CaAg2ZnF8 (P-1) by r2SCAN → u_rms(Ag) along a at 298 K 0.107 Å, rms vibrational amplitude of Ag in the b direction at 298 K 0.107 Å, square root of the c-axis mean-square displacement (MSD) of Ag at 298 K 0.097 Å, u_rms(Ca) along a at 298 K 0.137 Å, rms vibrational amplitude of Ca in the b direction at 298 K 0.129 Å, square root of the c-axis mean-square displacement (MSD) of Ca at 298 K 0.096 Å
lanthanum tantalate (C2/c) by r2SCAN → u_rms(La) along a at 298 K 0.068 Å, rms vibrational amplitude of La in the b direction at 298 K 0.068 Å, square root of the c-axis mean-square displacement (MSD) of La at 298 K 0.072 Å, u_rms(Ta) along a at 298 K 0.063 Å, rms vibrational amplitude of Ta in the b direction at 298 K 0.068 Å, square root of the c-axis mean-square displacement (MSD) of Ta at 298 K 0.058 Å
Li3Ga(BO3)2 (P-1) by r2SCAN → u_rms(Li) along a at 298 K 0.102 Å, rms vibrational amplitude of Li in the b direction at 298 K 0.124 Å, square root of the c-axis mean-square displacement (MSD) of Li at 298 K 0.116 Å, u_rms(Ga) along a at 298 K 0.069 Å, rms vibrational amplitude of Ga in the b direction at 298 K 0.086 Å, square root of the c-axis mean-square displacement (MSD) of Ga at 298 K 0.087 Å
TaMn2B4 (Immm) by r2SCAN → u_rms(B) along a at 298 K 0.056 Å, rms vibrational amplitude of B in the b direction at 298 K 0.062 Å, square root of the c-axis mean-square displacement (MSD) of B at 298 K 0.059 Å